Calculated properties

Calculations on the reaction OH* → O* + H* (decomposition of an adsorbed fragment; the group's H moves to a surface N atom that is three or more bonds from its site, and its O atom bonds to a surface Al atom that is two bonds from its site) at two bonded surface atoms (Al-OH and N-H) on otherwise clean AlN(10-10) (1.23 nm² cell) with r2SCAN+rVV10 yield a length of the new H-N bond in the product of 1.02 Å and a length of the new O-Al bond in the product of 1.79 Å.